Computed values

Within r2SCANh, AuTi15O32 [P-1, no. 2] is found to have a mass density of 4.74 g/cm³ and an E_hull (compound itself excluded from the hull) of 48 meV/atom.

Within r2SCAN+U, Fe5(BO3)4 [P-1, no. 2] is found to have a mass density of 4.10 g/cm³.

Ca2CdSnTe4 [P4/mmm, no. 123] was studied in r2SCAN+rVV10, where its mass density equals 5.51 g/cm³, its E_hull (compound itself excluded from the hull) equals 53 meV/atom, its crystal binding energy relative to isolated atoms equals 3.50 eV atom⁻¹ and its DOS at the Fermi level equals 0.07 per eV per atom.

Ag3Mg8InGa4Se16 [P-4m2, no. 115] was studied in HSEsol, where its mass density equals 4.38 g/cm³ and its E_hull (compound itself excluded from the hull) equals 72 meV/atom.